DFT results

## MoF<sub>6</sub> adsorbed on the clean La<sub>2</sub>O<sub>3</sub>(0001) surface of the hexagonal phase, 0.83 intact molecules per nm²
r2SCAN+rVV10 results
remark: partly dissociated, with a bond stretched by over 18%; at best metastable, as a reacted form is lower in r2SCAN+rVV10; a bond of the surface opens
shortest F(adsorbate)-La(surface) bond length: 2.47 Å
shortest Mo(adsorbate)-O(surface) bond length: 1.74 Å
largest Δd(Mo-F) on adsorption: 0.335 Å

## hafnon (HfSiO<sub>4</sub>), Si-on-Hf antisite defect neighboring an O-site vacancy (SiHf–VO), charge +1, spin 1/2, about Cs symmetry, nucleus: O with 1 Si at 1.59 Å and 1 Hf at 2.00 Å, 3.51 Å from the atom with the most spin, mean of 2 alike
HSE06 results
remark: this charge is never the stable one
a<sub>iso</sub>(¹⁷O): -4.67 MHz
A<sub>dip</sub>(¹⁷O) (A∥ = A<sub>iso</sub> + 2A_dip): -1.57 MHz
e²qQ/h for ¹⁷O: -3.34 MHz
EFG asymmetry (V<sub>xx</sub> − V<sub>yy</sub>)/V<sub>zz</sub>: 0.25
Voronoi atomic spin population ρ: 0.017 electrons
atomic s spin population ρ<sub>s</sub> (PAW sphere): 0.001 electrons